Computed values

An In atom (bonded to 5 O at 2.06 to 2.31 Å) (the higher in coupling of 2 such) in amorphous phase of In-Ga-Zn-O with 4:1:1 cation stoichiometry (defect-free, quenched sample 5) was studied in r2SCAN with semicore states (remark: such values missed their lab check, which had only other elements; a learned potential made the glass), where its nuclear quadrupole interaction constant C_Q(¹¹⁵In) equals 467 MHz. The ligand transfer O* + PF5 → O-PF4* + F*, which hands F to a top Sn atom (originally bonded to 5 O) on clean rutile SnO₂(110) surface (1.29 nm² cell) was studied in r2SCAN+rVV10 (remark: not checked against measurements; sensitive to the slab's thickness), where its adsorption energy before reaction (negative if bound) equals -1.83 eV and its product energy with respect to the separated reactants equals -1.82 eV. the gas-phase protolysis Ru(acac)2(CO)2 + HI → Ru(acac)I(CO)2 + Hacac (Hacac: acetylacetone (enol), acac: acetylacetonate) was studied in ωB97M-V//ωB97X-D3(BJ) (remark: this method missed its lab check on transition metals' reaction enthalpies), where its molar reaction enthalpy ΔrH at T = 298 K equals 33.5 kJ mol⁻¹, its ΔGr at 1 bar and 100 °C equals 14.5 kJ mol⁻¹, its ΔGr at 1 bar and 200 °C equals 9.0 kJ mol⁻¹, its ΔGr at 1 bar and 300 °C equals 3.5 kJ mol⁻¹ and its ΔGr at 1 bar and 400 °C equals -1.8 kJ mol⁻¹. Within PBEsol, the band of the bend of OH bonded to Ga and In (mixed with the bend of OH bonded to two Zn; the 3rd highest in wavenumber of 4 such; one mode per cell) at the reacting site before the step O-H* + WF6 → O-WF5* + HF on amorphous InGaZnO4 with 6.9 OH per nm² (1.2 nm² cell) (remark: not checked against measurements; one small patch, and a learned potential made the glass) is found to have a surface-normal component of the infrared intensity per cell of 0.7 km/mol. Mg on Al's site next to Si on Al's site in rhombohedral LaAlO3 (R-3c) (charge 0, C1 symmetry, atom: the defect's Si, with 6 O as neighbours) was studied in r2SCAN, where its highest local vibrational mode (LVM) frequency with only this atom allowed to move equals 543 cm^-1, its Einstein-oscillator wavenumber ν̃_E for one atom vibrating along its second-stiffest axis in an otherwise rigid lattice equals 473 cm^-1 and its lowest principal Einstein frequency of the atom with the rest of the lattice held fixed equals 467 cm^-1. the vapor-phase protonolysis (η⁵-C5H5)Ta(CO)4 + HCl → TaCl(CO)₄ + CpH was studied in ωB97M-V//ωB97X-D3(BJ), where its transmission coefficient κ (Eckart tunneling, highest TS, 100 °C) equals 1, its transmission coefficient κ (Eckart tunneling, highest TS, 200 °C) equals 1, its transmission coefficient κ (Eckart tunneling, highest TS, 300 °C) equals 1 and its transmission coefficient κ (Eckart tunneling, highest TS, 400 °C) equals 1. Within harmonic transition-state theory on optB88-vdW//rev-vdW-DF2, *Co(CO) → *Co + *CO on Co(0001) (remark: the same calculation in rev-vdW-DF2 missed its lab check on barriers; a ligand is bound by another atom than usual) is found to have a log10 of the forward rate coefficient in s⁻¹ at 200 °C of 12.1, a log10 of the forward rate coefficient in s⁻¹ at 300 °C of 12.2 and a log10 of the forward rate coefficient in s⁻¹ at 400 °C of 12.3. solute Sb at a Σ = 3 (110) twist boundary in BCC Mo (substituting on the most compressed Mo site, one solute atom per 0.84 nm²) was studied in r2SCAN (remark: this method missed its lab check), where its segregation energy relative to a substitutional site in bulk Mo (negative = favorable segregation) equals 0.09 eV. Within RPBE on r2SCAN geometries, the recoil ejection of SiF from the surface of rearranged amorphous Si₃N₄ with NH₂ and NH, then modified by adding 0.9 HF per nm² (kick along the outward normal to the group SiF as a whole, which has 3 Si-N bonds to the surface and whose Si lies 2.60 Å below the highest atom, 1.16 nm² cell at 0 K) (remark: not checked against measurements; a learned potential made the glass) is found to have an energy cost of removing a neutral SiF group with both fragment and surface held rigid of 11.56 eV. Within r2SCAN, an O atom (neighbours Ga at 1.88 Å (which has 4 O), Zn at 1.99 Å (4 O), Zn at 2.00 Å (4 O), Zn at 2.08 Å (5 O)) in amorphous gallium zinc oxide with an atomic Ga:Zn ratio of 1:5 (defect-free, quenched sample 5) (remark: not checked against measurements; a learned potential made the glass) is found to have an initial-state contribution to the O 1s binding energy shift from the average over O atoms in the defect-free film of 0.35 eV. The C–Cl complex (C_{Si}–Cl_{C}) in 4H-SiC (on the hexagonal site of C and the quasi-cubic site of Si, net spin 0 μB at charge +3 and 1 μB at charge +2, in a metastable form at charge +2) was studied in HSE06 + one-dimensional multiphonon theory (remark: the repulsion is overstated; such values missed their lab check badly, and real capture can be far faster), where its σp (direct multiphonon, 300 K, q = +2) equals 4.5e-22 cm², its σp (direct multiphonon, 150 K, q = +2) equals 1.5e-23 cm², its σp (direct multiphonon, 450 K, q = +2) equals 2.7e-21 cm², its hole capture coefficient Cp at room temperature by direct multiphonon capture, initial charge state +2 equals 4.1e-15 cm³/s and its thermal activation energy of σp near 300 K, hole capture by the defect in charge state +2 equals 0.12 eV. Within HSE06, Ge on Ga's site next to Mn on Ga's site in wurtzite GaN (P63mc) (charge +1, spin 2, about C1 symmetry, nucleus: Mn with 4 N at 1.92 to 2.08 Å, part of the defect and with the most spin) (remark: transition-metal guests' couplings missed their lab check; the orbital term is left out, and may be large) is found to have a ⁵⁵Mn isotropic hyperfine coupling constant of -93.3 MHz and a dipolar part T of the ⁵⁵Mn hyperfine interaction (A∥ = a_iso + 2T) of -26.3 MHz. The As–H complex (As_{Ge}–Hᵢ) in rutile GeO₂ (charge +1, spin 1/2, about C1 symmetry, nucleus: O with 2 Ge at 1.88 to 1.89 Å and 1 As at 1.92 Å, 1.92 Å from the atom with the most spin) was studied in r2SCAN on HSE06 geometries (remark: this charge is never the stable one; in a test radical the isotropic part was over 25% off the all-electron value), where its ¹⁷O isotropic hyperfine coupling constant equals -118 MHz and its electron–nuclear dipolar coupling constant T for ¹⁷O (A∥ = A_iso + 2T) equals -13.4 MHz. Ru(CH₃C(CH)C(CH₂)CH₃)(ads) on RuAl(110) (Al/Ru-terminated) was studied in rev-vdW-DF2 (remark: this method missed its lab check; some starts fell apart, so it may be short-lived), where its formation energy (reference species: Ru(s), CH₄(g), H₂(g)) equals 5.39 eV. An O atom (neighbours Zn at 2.09 Å (which has 3 O), In at 2.11 Å (5 O), In at 2.11 Å (5 O), In at 2.33 Å (6 O); 2.56 Å from the defect) at interstitial H (charge -1; as H on metal; nearest metals Zn at 1.6 Å, In at 1.9 Å, In at 2.8 Å, Ga at 3.1 Å and In at 3.4 Å) in amorphous phase of In-Ga-Zn-O with 3:2:1 cation stoichiometry was studied in HSE06 ΔSCF on r2SCAN geometries (remark: not checked against measurements; a learned potential made the glass; usually not the lowest form at this charge; includes a lasting rearrangement of the glass; without the cell's charged background, about 0.2 eV higher per unit of positive charge), where its XPS chemical shift ΔEb of the O 1s level relative to its mean in the defect-free film equals 0.13 eV. the reaction Rh(CH₂CHCH₂)(CO)* → Rh(CO)* + CH₂CHCH₂* on Al/Rh-terminated RhAl(110) precovered with 4.9 AlCl per nm² (1.01 nm² cell) was studied in r2SCAN+rVV10//rev-vdW-DF2 (remark: this method puts whole depositions too far uphill; an adsorbed state may be short-lived), where its reaction energy for separately adsorbed reactants and products equals -0.56 eV. The Ga–Zr complex (Ga_{Al}–Zr_{Al}) in alpha-Al₂O₃ (R3̄c, No. 167) (charge -1, atom: O with 2 Al at 1.77 Å and 1 Zr at 2.05 Å, 2.1 Å from the defect) was studied in HSE06 ΔSCF on r2SCAN geometries (remark: such values missed their lab check), where its O 1s XPS chemical shift relative to the defect-free host equals -1.66 eV. The S–H complex (S_{O}–Hᵢ) in quartz (SiO₂) (P3₂21, No. 154) (net spin 0 μB at charge +1 and 1 μB at charge 0, in a metastable form at charge 0) was studied in HISS (remark: a lower electronic state was found; one charge is never the lowest (negative U); one vibration describes it poorly; such values missed their lab check), where its Huang–Rhys factor in charge state +1, starting from the geometry of charge state 0 equals 55, its effective phonon frequency ħΩ for charge state +1 in the +1/0 configuration coordinate diagram equals 87 meV, its Huang–Rhys factor in charge state 0, starting from the geometry of charge state +1 equals 41, its effective phonon frequency ħΩ for charge state 0 in the +1/0 configuration coordinate diagram equals 50 meV and its emission linewidth at 0 K for hole capture by the 0 charge state equals 0.96 eV. Within rev-vdW-DF2 with HSE06 band edges, Mo replacing Al in Al₃InP₄ (P4̄3m, No. 215) (an ordered alloy, with the pure elements as reservoirs) (remark: not checked against measurements) is found to have a defect formation energy E^f for a mid-gap Fermi level of 3.15 eV and an equilibrium charge state for a mid-gap Fermi level of 1 e. Within PBEsol on r2SCAN geometries, K migration by the vacancy mechanism in Rh (Fm-3m) (on Rh's site, paired with a vacancy of Rh) (remark: not checked against measurements) is found to have a 3D migration barrier of 2.12 eV, a peak energy of the highest impurity–vacancy exchange step, measured from the most strongly bound impurity–vacancy pair of 0.01 eV and a binding energy of the solute–vacancy pair (positive values mean binding) of 0.94 eV. Within r2SCAN, Cd on Ga's site next to Si on Ga's site in zinc-blende GaP (F-43m) (charge 0, Cs symmetry, local vibrational mode: the 3rd highest of 3) is found to have a proportion of the vibrational mode's kinetic energy localised on the silicon of the defect of 0.54, a squared amplitude of the normalised mass-weighted eigenvector on a P atom 2.30 Å from the defect Si, larger of 2 such values of 0.19, a kinetic energy fraction of the mode localized on the smaller contributor of the 2 P neighbors at 2.30 Å from the defect Si of 0.18, a fractional contribution to the mode kinetic energy from a P neighbour 2.24 Å away from the Si of the defect of 0.02 and an angular deviation from ⟨110⟩ of the motion of the silicon atom in the defect of 0 degrees. A N antisite on the B site in h-BN (P6₃/mmc, No. 194) (net spin 0 μB at charge +2 and 1 μB at charge +1) was studied in DD-r2SCAN + one-dimensional multiphonon theory with HSE06 coupling (remark: the repulsion is overstated; such values missed their lab check badly, and real capture can be far faster), where its σp (direct multiphonon, 300 K, q = +1) equals 1.4e-21 cm². Within r2SCAN+rVV10, Br adsorbed on clean InP(110), coverage 5.4 nm⁻² (1.47 nm² cell) (remark: a rebuilt layer, which a real surface needn't reach) is found to have a mean QTAIM (Bader) atomic charge of added Br bonded to 1 In of -0.52 e and a mean Br-In bond length for added bromine bonded to 1 In of 2.483 Å. Within rev-vdW-DF2, the reaction CHOH* → CH* + OH* on Al/Cu-terminated η2-CuAl(001) (axes b < c < a) (remark: this method missed its lab check) is found to have an activation energy (Ea) relative to the adsorbed reactant state of 0.25 eV.